DFT results

r2SCAN predicts that Co9S8 in Fm-3m has a volumetric mass density of 5.68 g/cm^3, an energy relative to competing phases of 50 meV atom⁻¹, an E_coh of 4.32 eV per atom and an electronic density of states at the Fermi level N(EF) of 0.30 per eV per atom. When it is measured, the density is 5.34 g/cm³ (pentlandite, X-ray cell) and the cohesive energy is 4.23 eV per atom. r2SCAN predicts that BaSr5TiRu3TaO18 in R3 has a volumetric mass density of 6.20 g/cm^3 and an E_coh of 5.81 eV per atom. r2SCAN+U gives AlRuVO5 in No. 13 a volumetric mass density of 5.65 g/cm^3, an energy relative to competing phases of 26 meV atom⁻¹ and an electronic density of states at the Fermi level N(EF) of 0.11 per eV per atom. r2SCAN+U predicts that SrMn7O8 in P3m1 has a volumetric mass density of 4.42 g/cm^3 and an energy relative to competing phases of 47 meV atom⁻¹.